1. PtCu5 in P4/mmm, same cell size and shape as NiCu5: PBEsol electronic density of states near the Fermi level (within about 0.2 eV) 0.375 states/eV per atom
2. Zn2SeTe in P3m1: PW91 hole effective mass (harmonic mean over directions) 0.218 m_e